- HfSb₂ (No. 140), (101) surface, t_film = 11.3 Å: sX-LDA electron work function 4.63 eV
- Al₄CO₄ (No. 36), bromine incorporated on the carbon sublattice, sublattice concentration 1/6: r2SCAN+D4 cell spin magnetic moment 1 μ_B, highest spin moment of any atom 0.088 μ_B
- ordered GaP₀.₃₇₅As₀.₆₂₅ (No. 8), nitrogen incorporated on the phosphorus sublattice (site 3 of 3), sublattice concentration 1/6: DFT-r2SCAN a 25.55 Å, b-axis length 3.910 Å, length of lattice vector c 6.776 Å, average distance from the impurity site to the 4 nearest atoms 2.081 Å, volume change per atom -3.197 %
- vacancy-ordered double perovskite Cs₂SnBr₆ (No. 225), (111) surface, t_film = 12.5 Å: DFT-PBEsol valence band maximum below the vacuum level 6.26 eV
- MgWRh₂ (No. 123), (110) surface, t_film = 8.1 Å: HISS DOS within ~0.2 eV of E_F 0.518 states/eV per atom
- Ge₂C (No. 141), (110) surface, t_film = 11.0 Å: DFT-PBEsol γ_surf 1.25 J/m2
- ZrNi₅Si (No. 123), neutral native silicon interstitial, 28-atom simulation cell, with respect to the elemental phases: DFT (LDA) (remark: doubtful: it includes the strain energy of another functional's geometry) E_form -1.04 eV
- Sr₂Ag₃InBi₄ (No. 21), palladium incorporated on the silver sublattice (4-fold site), sublattice concentration 1/9: SOGGA (remark: doubtful: it includes the strain energy of another functional's geometry) substitution energy -0.41 eV
- ordered MgSe₀.₈Te₀.₂ (No. 119), (100) surface, t_film = 4.3 Å: DFT-r2SCAN valence band maximum below the vacuum level 5.93 eV
- MnRu₂As (No. 225), (110) surface, t_film = 6.3 Å: DFT-PBEsol net spin moment 0.79 μB/atom
- PtSSe (No. 8), sheet, 2 layers thick: r2SCAN+D3(BJ) (remark: doubtful) valence band maximum below the vacuum level 5.61 eV
- KV₂Br₅Cl (No. 8): DFT-r2SCAN formation energy from the elements -1.58 eV atom⁻¹
- orthorhombic BeSiN₂ (No. 33), tungsten incorporated on the silicon sublattice, sublattice concentration 1/16: DFT-r2SCAN (remark: doubtful: two programs disagree under PBEsol) highest spin moment of any atom 0.921 μ_B
- AgIn5Sb (I4mm): DFT-r2SCAN volume 25.1 A^3/atom
- Cu₂InFeSe₄ (No. 121), (100) surface, t_film = 5.6 Å: DFT-PBEsol γ_surf 0.71 J/m2
- La₂Zn₃GaGe₄ (No. 21), strontium incorporated on the lanthanum sublattice, sublattice concentration 1/6: DFT-r2SCAN DOS within ~0.4 eV of E_F 0.280 states/eV per atom
- A15 V3Sn (Pm-3n), Pd substituting for Sn, 1 in 8: MACE-MPA-0 (machine-learned potential) substitution energy -0.23 eV
- cubic LiI, (110) surface, t_film = 4.2 Å: DFT-PBEsol valence band maximum below the vacuum level 5.96 eV; vs expt.: LiI (Fm-3m): ionisation energy = 7.3 eV (photoemission threshold)
- Sc₂Au₃Ag (No. 99), (110) surface, t_film = 12.4 Å: HSEsol (remark: doubtful: it includes the strain energy of another functional's geometry) γ_surf 1.37 J/m2
- TiPdSi (No. 62), aluminum incorporated on the silicon sublattice, sublattice concentration 1/8: AM05 (remark: doubtful: it includes the strain energy of another functional's geometry) substitution energy 1.19 eV
- La₃B₄ (No. 71), (100) surface, t_film = 7.9 Å: DFT-r2SCAN computed band-gap energy 0.00 eV
- zincblende GaN (No. 216), silver incorporated on the gallium sublattice, sublattice concentration 1/16: PBEsol+SOC cell spin magnetic moment 1.994 μ_B, highest spin moment of any atom 0.386 μ_B, highest atom-resolved orbital moment m_L in absolute value 0.051 μ_B
- RhCoAl₂ (No. 225), (110) surface, t_film = 8.2 Å: MS-B86bl electron work function 4.79 eV
- Hf₂Ti₂Al₃ (No. 65), neutral hafnium-on-titanium antisite, 28-atom simulation cell, with respect to the elemental phases: DFT-PBEsol E_form 0.04 eV
- HfSn₂PtSe₈, sheet: DFT-r2SCAN a 3.787 Å, b-axis length 12.90 Å, out-of-plane distance between the outermost atoms 3.176 Å
- InSiTe₃ (No. 162), tin incorporated on the silicon sublattice, sublattice concentration 1/6: DD-RSH-CAM computed largest energy gap near the Fermi level 1.095 eV, computed HOMO-LUMO gap 1.095 eV
- BiN₉ (No. 2): HSE06+D3(BJ) computed largest energy gap near the Fermi level 3.277 eV, computed HOMO-LUMO gap 3.277 eV
- InGa₃Al₂As₂Sb₄ (No. 1): MS2 computed band-gap energy 0.69 eV
- PtCu₃Al (No. 160), neutral copper vacancy (next to 3 Al, 6 Cu and 3 Pt), cell size N_atoms = 35: DFT-HSE06 DOS within ~0.4 eV of E_F 0.319 states/eV per atom
- VPd₅Cu₄ (No. 123): DFT (LDA) net spin moment 0.15 μB/atom
- BaFeO6I (P312), neutral I interstitial, 27-atom cell, from the pure elements: DFT-PBEsol (remark: not the ground state) E_form 2.20 eV
- Co₂PtNi₃Al₆, (100) film, ~12 Å thick ({102} of the parent tetragonal lattice): PBEsol+DMFT maximum PM-phase persistent d-shell moment 0.305 μ_B, instantaneous d-shell moment (maximum over sites) 1.399 μ_B, quasiparticle mass renormalization 1.383